[rev-vdW-DF2] transition state of phosphorus in-diffusion at the (10-10) surface of ruthenium, 1.4 P atoms/nm², between the most stable surface site and the most stable site 2.15–4.3 Å below the surface (remark: the saddle leads to a state with a displaced host atom): z(P) − z(top atoms of clean surface) = -3.31 angstrom, distance from the phosphorus atom to its nearest ruthenium neighbor = 2.10 angstrom, QTAIM charge of P = 0.21 e
[rev-vdW-DF2] P in-diffusion saddle point for the Al termination of Al3Ti(110), phosphorus coverage 1.4 nm⁻², connecting the most favorable sites at most 2.15 Å and 2.15–5 Å beneath the surface (remark: the saddle leads to a state with a displaced host atom): z(P) − z(top atoms of clean surface) = -3.49 angstrom, distance from the phosphorus atom to its nearest aluminum neighbor = 2.24 angstrom, distance from the phosphorus atom to its nearest titanium neighbor = 2.59 angstrom, QTAIM charge of P = -2.58 e